Simulation summary

bare TiN(100), reaction [C6H6N]* + Zr(NMe2)4 → NMe2* + [C6H6N]Zr(NMe2)3 (Zr(NMe2)4 = tetrakis(dimethylamido)zirconium) at a full inhibitor layer of aniline (bound by aniline → C6H6N* + ½ H2; 4.5 per nm²), 1.78 nm² cell, gas at 10 Pa; transition-state theory on r2SCAN+rVV10 (remark: not checked against measurements; from a constrained structure, not a true saddle; its electronic state is in doubt; with estimated vibrations); log10 of the prefactor of the reaction from the adsorbed state in s⁻¹ (250 °C): 7.4; log10 of the rate constant of the reaction from the adsorbed state in s⁻¹ (250 °C): -30.2